optB88-vdW//rev-vdW-DF2 predicts that MoO<sub>2</sub> on Mo(110) (remark: the same calculation in rev-vdW-DF2 missed its lab check on binding energies; some starts fell apart, so it may be short-lived) has a harmonic Gibbs free energy of adsorption at 10 Pa and 200 °C of -4.83 eV, a harmonic Gibbs free energy of adsorption at 10 Pa and 300 °C of -4.54 eV and a harmonic Gibbs free energy of adsorption at 10 Pa and 400 °C of -4.25 eV.

rev-vdW-DF2 predicts that Al(CH<sub>3</sub>)<sub>2</sub>Cl on W(110) (remark: this method missed its lab check on binding energies; some starts fell apart, so it may be short-lived) has a harmonic Gibbs free energy of adsorption at 10 Pa and 200 °C of -0.72 eV, a harmonic Gibbs free energy of adsorption at 10 Pa and 300 °C of -0.44 eV and a harmonic Gibbs free energy of adsorption at 10 Pa and 400 °C of -0.17 eV.

rev-vdW-DF2 gives Al(Me-amd)Cl2 adsorbed on Al-terminated θ-CuAl2(001) (Me-amd: N,N'-dimethylacetamidinate) (remark: this method missed its lab check on binding energies) a harmonic Gibbs free energy of adsorption at 10 Pa and 200 °C of -0.19 eV, a harmonic Gibbs free energy of adsorption at 10 Pa and 300 °C of 0.17 eV and a harmonic Gibbs free energy of adsorption at 10 Pa and 400 °C of 0.53 eV.

r²SCAN+rVV10//rev-vdW-DF2 gives CH2C(OH)CHCO adsorbed on Ru(0001) (remark: the same calculation in rev-vdW-DF2 missed its lab check on binding energies) a harmonic Gibbs free energy of adsorption at 10 Pa and 200 °C of -2.47 eV, a harmonic Gibbs free energy of adsorption at 10 Pa and 300 °C of -2.15 eV and a harmonic Gibbs free energy of adsorption at 10 Pa and 400 °C of -1.83 eV.

rev-vdW-DF2 gives N<sub>2</sub>H<sub>4</sub> on Rh(111) (remark: this method missed its lab check on binding energies) a harmonic Gibbs free energy of adsorption at 10 Pa and 200 °C of -0.28 eV, a harmonic Gibbs free energy of adsorption at 10 Pa and 300 °C of -0.03 eV and a harmonic Gibbs free energy of adsorption at 10 Pa and 400 °C of 0.22 eV.

rev-vdW-DF2 predicts that NO adsorbed on Al/Co-terminated CoAl(110) (remark: this method missed its lab check on binding energies) has a harmonic Gibbs free energy of adsorption at 10 Pa and 200 °C of -1.50 eV, a harmonic Gibbs free energy of adsorption at 10 Pa and 300 °C of -1.25 eV and a harmonic Gibbs free energy of adsorption at 10 Pa and 400 °C of -1.01 eV.

optB88-vdW//rev-vdW-DF2 predicts that the AlH<sub>3</sub>(N(CH<sub>3</sub>)<sub>3</sub>) surface species on Ni(111) (remark: the same calculation in rev-vdW-DF2 missed its lab check on binding energies) has a harmonic Gibbs free energy of adsorption at 10 Pa and 200 °C of -1.51 eV, a harmonic Gibbs free energy of adsorption at 10 Pa and 300 °C of -1.25 eV and a harmonic Gibbs free energy of adsorption at 10 Pa and 400 °C of -0.99 eV.

r²SCAN+rVV10//rev-vdW-DF2 gives Si<sub>3</sub>H<sub>8</sub> adsorbed at the Ni-terminated (100) face of δ-Ni<sub>2</sub>Si, with axes b < a < c (remark: the same calculation in rev-vdW-DF2 missed its lab check on binding energies; an adsorbate has partly split) a harmonic Gibbs free energy of adsorption at 10 Pa and 200 °C of -2.52 eV, a harmonic Gibbs free energy of adsorption at 10 Pa and 300 °C of -2.22 eV and a harmonic Gibbs free energy of adsorption at 10 Pa and 400 °C of -1.92 eV.